DFT results

With r²SCAN on r²SCAN+rVV10 geometries, we obtain for a surface Ge atom (bonded to H and 3 Ge; 0.4 Å below the adsorbate-free surface's top heavy atom) beside reacted GeH4 (split into GeH3 (on Ge) and H (on Ge)) on clean Ge(100)-p(2×2) with buckled dimers (surface concentration Γ = 0.78 nm⁻²) (remark: other products may be lower) a ground-state partial charge on Ge from Bader analysis of 0.24 e and a Bader atomic charge q(Ge) in the core-hole final state, hole charge counted of -0.03 e.